Calculated properties

atomic O on the ferromagnetic Ni(111) surface, the most weakly bound atom of an adsorbed layer of 4.2 O atoms/nm² (2 per cell), with the others left on the surface, most stable site by rev-vdW-DF2 -> signed vertical distance of O above the clean slab's top atoms 1.17 Å, nearest O–Ni separation 1.83 Å, distance between O and its nearest O neighbour in the adsorbed layer 4.28 Å, AIM atomic charge q_O -0.80 e, Δm of the slab -0.8 Bohr magnetons